Calculated properties

AlMg5La6 (space group No. 65) by r²SCAN => volume 31 Å³/atom
Ba3Cu2Zn4 (space group P-6m2) by r²SCAN => volume 27 Å³/atom